Computed values

compound & symmetry & method & atomic volume [Å³/atom] \\
\hline
orthorhombic Fe$_2$Pt$_3$Ti & Pmmm, #47 & DFT-r2SCAN & 14.3 \\